First-principles data

| compound | symmetry | functional | result |
|---|---|---|---|
| Ag2HgSe2SiTe2 | No. 5 | r2SCAN+rVV10 shifted to the HSE06 gap | refractive index at 589 nm (at 40° from c) 3.22; refractive index at 589 nm (along b) 3.32; refractive index at 589 nm (at 15° from a) 3.59 |
| CsPo2Sc | No. 194 | r2SCAN shifted to the HSE06 gap with spin–orbit coupling | refractive index at 589 nm (across c) 3.07; refractive index at 589 nm (along c) 3.08 |
| KGa2PaBr8 | P2/m | r2SCAN+rVV10 shifted to the HSE06 gap | refractive index at 589 nm (at 25° from a) 2.07; refractive index at 589 nm (at 26° from c) 2.33; refractive index at 589 nm (along b) 2.48 |
| CsCrCl3 (cesium chromium trichloride) | No. 15 | r2SCAN+U+rVV10 shifted to the HSE06 gap | refractive index at 589 nm (at 20° from a) 1.74; refractive index at 589 nm (at 6° from b) 1.75; refractive index at 589 nm (at 22° from c) 1.78 |
| CrO4W | No. 7 | r2SCAN+U shifted to the HSE06 gap | refractive index at 589 nm (along b) 2.31; refractive index at 589 nm (at 19° from c) 2.45; refractive index at 589 nm (at 19° from a) 2.77 |
| Cu2F8Zn | No. 124 | r2SCAN shifted to the HSE06 gap | refractive index at 589 nm (across c) 1.76; refractive index at 589 nm (along c) 1.95 |
| BaS4SrV | No. 11 | r2SCAN+rVV10 shifted to the HSE06 gap | refractive index at 589 nm (at 12° from b) 1.81; refractive index at 589 nm (at 12° from a) 2.18; refractive index at 589 nm (at 14° from c) 2.42 |
| Br6MgRbRu | No. 149 | r2SCAN+rVV10 shifted to the HSE06 gap | refractive index at 589 nm (across c) 2.06; refractive index at 589 nm (along c) 1.91 |
| F2Na4NiO7P2 | No. 74 | r2SCAN+U shifted to the HSE06 gap | refractive index at 589 nm (along a) 1.51; refractive index at 589 nm (along b) 1.52; refractive index at 589 nm (along c) 1.52 |
| Sb4SnTe7 | No. 164 | r2SCAN+rVV10 shifted to the HSE06 gap | refractive index at 589 nm (across c) 4.21; refractive index at 589 nm (along c) 5.30 |
| CaAcPH2 | Cmcm | r2SCAN shifted to the HSE06 gap | refractive index at 589 nm (along a) 3.31; refractive index at 589 nm (along b) 3.41; refractive index at 589 nm (along c) 3.21 |
| Nd2CuGe2O8 | Cm | r2SCAN shifted to the HSE06 gap | refractive index at 589 nm (at 47° from a) 1.83; refractive index at 589 nm (at 17° from c) 1.90; refractive index at 589 nm (along b) 1.93 |
| I5PSr4 | No. 12 | r2SCAN+rVV10 shifted to the HSE06 gap | refractive index at 589 nm (perpendicular to the ab plane) 2.13; refractive index at 589 nm (along a) 2.15; refractive index at 589 nm (along b) 2.16 |
| As2BaHfO8 | No. 12 | r2SCAN shifted to the HSE06 gap | refractive index at 589 nm (along b) 1.72; refractive index at 589 nm (at 7° from a) 1.74; refractive index at 589 nm (nearly perpendicular to the ab plane) 1.77 |
| Pb2ScPaO6 | C2/m | r2SCAN shifted to the HSE06 gap | refractive index at 589 nm (at 4° from c) 2.39; refractive index at 589 nm (along b) 2.40; refractive index at 589 nm (nearly perpendicular to the bc plane) 2.47 |
| C2H6MnO6P2 | No. 2 | r2SCAN+rVV10 shifted to the HSE06 gap | refractive index at 589 nm (at 37° from b) 1.62; refractive index at 589 nm (at 18° from c) 1.63; refractive index at 589 nm (at 36° from a) 1.67 |